Q: What does r2SCAN+rVV10 give for NbSeF2 in P-1?
A: The enthalpy of formation is -2.4 eV atom⁻¹.

Q: What does r2SCAN give for MgAl₂SiC₃ in Pnma?
A: The average volume per atom is 11 Å3/atom.

Q: What does HSE06+D3 give for HfSbSiSe₆ in P1̄?
A: The average volume per atom is 25 Å3/atom.

Task: estimate the r2SCAN result for Sc₄Mn₄Si₇ in I4/mmm.
Answer: stabilisation energy of spiral magnetic order with respect to the lowest-energy collinear order 0.0 meV per magnetic atom, spin-spiral rotation angle per unit length 0 ° per nm and angular deviation δθ from collinearity for the nearest twisted spin pair in the magnetic spiral 0.00 °

Task: estimate the r2SCAN result for the (321) Ta₂ReOs₃Al₂ surface in Pn3̄m.
Answer: E_surf 3.4 J/m²

Task: estimate the r2SCAN result for rutile CrO₂.
Answer: energy of the fluorite polymorph relative to this structure 263 meV per atom

Task: estimate the r2SCAN result for the (213̄0) Ti₂Fe₃Al surface in P6₃/mmc.
Answer: work function 3.9 eV

Q: What does r2SCAN+rVV10 give for AgZnGaSe₃ in Cm?
A: The incompressibility is 63 GPa.

Q: What does r2SCAN give for AuGeNbO5 in P3?
A: The density ρ is 7.70 g cm⁻³, the energy relative to the most stable decomposition products is 93 meV per atom and the cohesive energy (E_coh) is 5.36 eV atom⁻¹.

Q: What does HSE06 give for CH₂ClF in P2₁?
A: The calculated E_gap is 7.7 eV.

Q: What does r2SCAN+rVV10 give for W2AuP3 in P-6m2?
A: The enthalpy of formation is -0.4 eV atom⁻¹.

Q: What does r2SCAN give for K₅SiN₃ in P1̄?
A: The density ρ is 1.38 g cm⁻³, the energy relative to the most stable decomposition products is 29 meV per atom, the cohesive energy (E_coh) is 2.99 eV atom⁻¹ and the density of states at the Fermi level is 0.22 per eV per atom.

Q: What does r2SCAN give for Rb₂CoO₃ in Cmce?
A: The density ρ is 4.07 g cm⁻³, the energy relative to the most stable decomposition products is -30 meV per atom and the cohesive energy (E_coh) is 3.93 eV atom⁻¹.

Q: What does r2SCAN linear response, Monte Carlo give for NaNiF3 in Pnma (transition: Néel)?
A: The Néel temperature from linear-response theory is 186 K.
In the lab, it shows a Néel temperature of 149 K (orthorhombic distorted perovskite).

Q: What does r2SCAN give for SnGe in C2/m?
A: The modulus of rigidity is 36 GPa and the Young modulus is 88 GPa.

Task: estimate the r2SCAN result for AlHfBO₅ in P2₁2₁2₁.
Answer: average volume per atom 9 Å3/atom

Task: estimate the HSE06 result for BaCu₃NbO₅ in P222₁.
Answer: enthalpy of formation -1.9 eV atom⁻¹

Q: What does r2SCAN+U give for MoO(OH) in Pmn2₁?
A: The stabilisation energy of spiral magnetic order with respect to the lowest-energy collinear order is 0.0 meV per magnetic atom, the spin-spiral rotation angle per unit length is 0 ° per nm and the angular deviation δθ from collinearity for the nearest twisted spin pair in the magnetic spiral is 0.00 °.

Q: What does r2SCAN+rVV10 give for Cu₁₈Zn₂O₁₅ in I4̄?
A: The average volume per atom is 12 Å3/atom.

Task: estimate the r2SCAN result for ZnAl₂SiN₄ in I4̄2m.
Answer: magnetic moment per atom 0.0 μ_B/atom

Q: What does derived from the filling of voids (a learned potential's choice of filling) give for CrTi3Se6S2 in R-3m?
A: The theoretical specific capacity for magnesium insertion is 71 mAh/g.

Task: estimate the r2SCAN result for TaMo2C2 in R-3m.
Answer: magnetic moment per atom 0.0 μ_B/atom

Task: estimate the r2SCAN result for Cu7MgRh6O14 in P-1.
Answer: average volume per atom 12 Å3/atom

Q: What does r2SCAN give for P₃N₅ in Pna2₁?
A: The magnetic moment per atom is 0.0 μ_B/atom.

Task: estimate the PBEsol result for TiFeAl in Cmcm.
Answer: calculated E_gap 0.0 eV

Task: estimate the r2SCAN+U+rVV10 result for FeNbO2F4 in Pc.
Answer: maximum local magnetic moment 4.05 μB, volume magnetization μ0M 0.00 T and energy of the lowest non-ferromagnetic order relative to the ferromagnetic state -52 meV per magnetic atom

Q: What does r2SCAN+U give for MnFeF₅ in Cmme?
A: The calculated smallest valence-to-conduction band separation at the same k-point is 1.41 eV.

Task: estimate the r2SCAN+U result for NiMnO3 in R3c.
Answer: modulus of rigidity 119 GPa and Young modulus 300 GPa

Task: estimate the r2SCAN result for K₂TlBi₂F₁₀ in P2₁/c.
Answer: average volume per atom 17 Å3/atom

Task: estimate the r2SCAN result for Mn2TiSi in P4/mmm.
Answer: enthalpy of formation -0.4 eV atom⁻¹

Q: What does r2SCAN give for Nd₂TiVO₆ in C2/m (remark: 4f moments left out)?
A: The maximum local magnetic moment is 1.89 μB, the volume magnetization μ0M is 0.00 T and the energy of the lowest non-ferromagnetic order relative to the ferromagnetic state is -30 meV per magnetic atom.

Task: estimate the r2SCAN result for the (112) NbV₂Si surface in P4₂/mmc.
Answer: work function 3.8 eV